orthorhombic disilicon dinitride oxide [Cmc2<sub>1</sub>], defect pair of an aluminum-for-silicon substitution and a boron-for-silicon substitution (Al<sub>Si</sub>–B<sub>Si</sub>), charge +1, spin 3/2, about C1 symmetry, nucleus: N with 2 Si at 1.77 Å and 1 Al at 1.90 Å, 2.99 Å from the atom with the most spin by DD-PBE0 on HSE06 geometries => isotropic ¹⁴N hfcc 8.66 MHz, ¹⁴N dipolar HFCC A<sub>dip</sub> (A∥ = A<sub>iso</sub> + 2A_dip) 12.7 MHz, ¹⁴N NQCC 4.91 MHz, integrated spin magnetization in the atom's Voronoi volume 0.811 electrons
wurtzite gallium nitride, defect pair of a scandium-for-gallium substitution and a vacant nitrogen site (Sc<sub>Ga</sub>–Va<sub>N</sub>), charge -1, spin 1, about Cs symmetry, nucleus: N with 4 Ga at 1.94 to 2.00 Å, 3.14 Å from the atom with the most spin by r2SCAN on HSE06 geometries (remark: the ground state is unsure; in a test radical the isotropic part was over 25% off the all-electron value) => isotropic ¹⁴N hfcc 22.1 MHz, ¹⁴N dipolar HFCC A<sub>dip</sub> (A∥ = A<sub>iso</sub> + 2A_dip) 1.79 MHz
wurtzite AlN [P63mc], Si on Al's site next to a vacancy of N, charge -1, spin 1/2, about Cs symmetry, nucleus: N with 1 Si at 1.87 Å and 3 Al at 1.90 to 1.93 Å, 4.13 Å from the atom with the most spin, mean of 2 alike by r2SCAN on HSE06 geometries (remark: in a test radical the isotropic part was over 25% off the all-electron value) => isotropic ¹⁴N hfcc 11.1 MHz, ¹⁴N dipolar HFCC A<sub>dip</sub> (A∥ = A<sub>iso</sub> + 2A_dip) 0.97 MHz
h-boron nitride [P6<sub>3</sub>/mmc], defect pair of a carbon-for-boron substitution and a magnesium-for-boron substitution (C<sub>B</sub>–Mg<sub>B</sub>), at the measured lattice, charge +1, spin 1/2, about C1 symmetry, nucleus: N with 2 B at 1.40 to 1.41 Å and 1 Mg at 1.94 Å, 2.66 Å from the atom with the most spin by hybrid DFT (HSE06) => isotropic ¹⁴N hfcc 40.0 MHz, ¹⁴N dipolar HFCC A<sub>dip</sub> (A∥ = A<sub>iso</sub> + 2A_dip) 13.6 MHz, ¹⁴N NQCC -1.27 MHz, asymmetry parameter η 0.80, integrated spin magnetization in the atom's Voronoi volume 0.257 electrons, s-orbital spin population in the atom's PAW sphere 0.017 electrons
beta-silicon nitride [P6<sub>3</sub>/m], defect pair of a hafnium-for-silicon substitution and a magnesium-for-silicon substitution (Hf<sub>Si</sub>–Mg<sub>Si</sub>), charge -1, spin 1/2, about Cs symmetry, nucleus: N with 1 Si at 1.69 Å, 1 Hf at 1.98 Å and 1 Mg at 2.01 Å, with the most spin by PBEsol on HSE06 geometries => isotropic ¹⁴N hfcc 11.6 MHz, ¹⁴N dipolar HFCC A<sub>dip</sub> (A∥ = A<sub>iso</sub> + 2A_dip) 26.6 MHz, ¹⁴N NQCC 4.39 MHz, integrated spin magnetization in the atom's Voronoi volume 0.568 electrons